Simulation summary

* As2CuO4 (space group P4/ncc): mBEEF (remark: not the ground state; doubtful: it includes the strain energy of another functional's geometry) E_f -1.16 eV atom⁻¹
* Ge2BiNbO6 (space group No. 146): r²SCAN+rVV10 E_f -1.70 eV atom⁻¹